1. AlS [Pnnm]: GGA-PBEsol bulk modulus 30 GPa
2. Mg3TiTa3N8 [R-3m, No. 166], V_N^0 (6-fold site), 30-atom cell, from the pure elements: GGA-PBEsol defect formation energy 3.59 eV
3. La2Pt6Zn, (0001) film, about 12 Å thick (on the ordered crystal's own axes): HSE06 density of states within about 0.2 eV of the Fermi level 0.174 states/eV per atom
4. Ba5Pt2In [Fmmm, No. 69], V_In^0, 32-atom cell: rev-vdW-DF2 density of states within about 0.4 eV of the Fermi level 0.829 states/eV per atom
5. Mg4Ag2Cu [R-3m, No. 166], Ca_Mg (11-fold site), 1 in 16: GGA-PBEsol substitution energy 0.09 eV
6. Mg2Cu3P [P63/mmc], (10-10) surface, 4.3 Å film: HSE06 (remark: doubtful: it includes the strain energy of another functional's geometry) surface energy 1.04 J/m²
7. (11-20)-oriented ordered Mg0.2Zn0.8S0.8Te0.2 surface [R3m, No. 160], 5.9 Å film: HISS calculated smallest direct gap 3.440 eV
8. (11-20)-oriented Ru2Co3Ni surface [P3m1, No. 156], 6.5 Å film: GGA-PBEsol mean distance to the nearest neighbour 2.392 Å, distance between the film's outermost nuclei 5.178 Å, shortest distance between two atoms 2.323 Å
9. (1 0 0)-oriented V4Pd surface [Fmmm, No. 69], 6.1 Å film: GGA-PBEsol net moment 0.30 μB per atom
10. Ti3Al2 [R-3m, No. 166], substitutional vanadium on the titanium site (next to 6 Al and 8 Ti), 1 in 21: SevenNet-l3i5 (machine-learned potential) substitution energy 0.51 eV
11. AgSnF6 [P-1, No. 2], V_Sn^0, 32-atom cell, from the pure elements: PET-MAD-S 1.6 (machine-learned potential) defect formation energy 12.04 eV
12. HgGeSe [P21/m], (010) surface, 7.9 Å film: HISS+SOC calculated smallest direct gap 1.154 eV